Compound & Symmetry & System & expt. & Theory & Remark & Result \\
\hline
SnCdO$_{2}$ & P4mm & - & - & r²SCAN+rVV10 & - & hole effective mass m$_{h}$* harmonically averaged over directions 0.732 m_0 \\
Li$_{4}$AsH & I4$_{1}$/a & -0.75% axial strain in the [001] direction & - & GGA-PBEsol & - & hole effective mass m$_{h}$* harmonically averaged over directions 0.945 m_0; total energy per atom referenced to zero strain 0.155 meV/atom; uniaxial stress (+ tensile, − compressive) -0.453 GPa \\
Ge$_{6}$SeTe$_{5}$ & Cm & ε$_{biax}$ = -1% in the (001) plane & - & LDA & doubtful & hole effective mass m$_{h}$* harmonically averaged over directions 0.138 m_0 \\
Sn$_{2}$SeH$_{2}$ & C2/m & - & - & LDA & - & hole effective mass m$_{h}$* harmonically averaged over directions 0.276 m_0 \\
CaKCO$_{3}$F & P-6m2 & (0001) plane strained biaxially by +2%, remaining dimensions unchanged & - & revTPSS & doubtful & hole effective mass m$_{h}$* harmonically averaged over directions 1.614 m_0 \\
AlN & - & +2% axial strain in the [0001] direction & - & GLLB-SC & - & hole effective mass m$_{h}$* harmonically averaged over directions 0.803 m_0 \\
8H-SiC & - & ε = -4.5% along [0001], all other strain components zero & unstrained SiC (α, P63mc): hole mass 1 m_e (weighted average) & r²SCAN+D3(BJ) & - & hole effective mass m$_{h}$* harmonically averaged over directions 0.522 m_0; total energy per atom referenced to zero strain 40.29 meV/atom; uniaxial stress (+ tensile, − compressive) -28.83 GPa \\
Li$_{5}$SbO$_{5}$ & C2/m & -1.5% axial strain in the [001] direction & - & GGA-PBE & - & hole effective mass m$_{h}$* harmonically averaged over directions 1.496 m_0; total energy per atom referenced to zero strain 1.254 meV/atom; uniaxial stress (+ tensile, − compressive) -2.634 GPa \\